DFT results

[PBEsol] marcasite-type RuP2 (Pnnm): electron effective mass = 0.66 m_e
[PBE] CuHgSBr (Pmma), under biaxial strain of +2% in the (100) plane: longest distance from Cu to its first shell of neighbours = 2.799 Å, strain normal to the (100) plane = -2.659 %